{"compound": "Zn2SeTe", "space_group": "R3m", "system": "neutral Zn-on-Te antisite, 28-atom cell, from the pure elements", "method": "r²SCAN+SOC", "remark": "doubtful: it includes the strain energy of another functional's geometry", "formation energy [eV]": 3.68}